First-principles data

r2SCAN meta-GGA gives LiMg2AlS4 in Pmn2_1, orthorhombic a magnitude of the Mg quadrupole coupling constant of 0.982 MHz, a highest Mg NQR frequency of 0.271 MHz, a main component Vzz of the EFG tensor at Al of 0.111 ×10²¹ V/m², an asymmetry parameter of the electric field gradient at Al of 0.04, a magnitude of the Al quadrupole coupling constant of 0.392 MHz and a highest Al NQR frequency of 0.118 MHz.
r²SCAN+rVV10 gives InCl2 in Pnna a distance to the convex hull of 54 meV/atom, a cohesive energy Ec of 3.02 eV per atom and a calculated density of 3.41 g cm⁻³. When InCl2 (phase not stated) is measured, the density is 3.655 g/cm³ (298 K).